First-principles data

HSE06 predicts that Sc3In2Al2N7 in R-3m (-1% biaxial strain in the (0001) plane) has a cell volume per atom of 10.6 Å³ per atom.
r2SCAN-L gives orthorhombic VH (vanadium monohydride) in Cccm a cell volume per atom of 7.9 Å³ per atom.
HISS predicts that tetragonal ordered Ba2Mg0.5Zn0.5 in P4/mmm has a cell volume per atom of 48.0 Å³ per atom.
vdW-DF gives monoclinic ZnAl3 in C2/m a cell volume per atom of 16.9 Å³ per atom.
r²SCAN gives trigonal GeSiCSn in P3m1 (at 15 GPa) a cell volume per atom of 16.5 Å³ per atom.
r²SCAN gives hexagonal ordered Zn0.75Cd0.25S in P63mc a cell volume per atom of 20.9 Å³ per atom.
r2SCAN+D3(BJ)-ATM gives Sc2ZrIn in P4/mmm (-2% biaxial strain in the (001) plane) a cell volume per atom of 22.6 Å³ per atom.
PET-OMAD-S+D3(BJ) (machine-learned potential) predicts that tetragonal ordered Mg0.5Cd0.5Te in P-4m2 (-1.2% biaxial strain in the (001) plane) has a cell volume per atom of 32.3 Å³ per atom.
r2SCAN+D3(BJ) predicts that monoclinic LaHS2 in P21/m has a cell volume per atom of 22.0 Å³ per atom.
SevenNet-0 (machine-learned potential) gives MgSbAs in I212121 a cell volume per atom of 27.8 Å³ per atom.
PBEsol gives A15 Mo3Al a cell volume per atom of 14.9 Å³ per atom.
vdW-DF-cx gives half-Heusler ScPdSb in F-43m a cell volume per atom of 21.1 Å³ per atom.
LDA gives orthorhombic ZnSbI in Cmcm a cell volume per atom of 31.6 Å³ per atom.
r²SCAN gives tetragonal Al2CO (aluminum monoxycarbide) in I-42d (+1% uniaxial strain along [100]) a cell volume per atom of 11.2 Å³ per atom.
r2SCAN+D3(BJ) predicts that BaMgZnGa2 in I-4m2 has a cell volume per atom of 23.2 Å³ per atom.
LDA gives monoclinic Ca2YAgSe4 in P2/m a cell volume per atom of 23.4 Å³ per atom.